Computed values

formula & space group & method & result \\
\hline
Hf$_{3}$Mn$_{2}$Fe$_{7}$ & R-3m, rhombohedral & DFT (r2SCAN) & average QTAIM charge of Hf 1.42 e; average QTAIM charge of Mn -0.19 e; average QTAIM charge of Fe -0.55 e \\
YMnW$_{2}$O$_{8}$ & P1, triclinic & r2SCAN+U & yttrium 4d occupation number per atom 1.1; barycentre of the filled part of the Y 4d band referenced to the valence band edge E$_{v}$ -5.07 eV; manganese 3d occupation number per atom 5.2; barycentre of the filled part of the Mn 3d band referenced to the valence band edge E$_{v}$ -3.31 eV; tungsten 5d occupation number per atom 3.1; barycentre of the filled part of the W 5d band referenced to the valence band edge E$_{v}$ -5.71 eV \\
YCoZn$_{4}$ & F-43m, cubic & DFT (r2SCAN) & reflectivity at 450 nm 59 %; reflectivity at 550 nm 59 %; reflectivity at 633 nm 58 %; reflectivity at 650 nm 59 % \\
W$_{6}$Mo$_{5}$Fe & P-1, triclinic & DFT (r2SCAN) & bulk resistivity times mean free path along the axis where the product is largest 20.9 ×10⁻¹⁶ Ω m² \\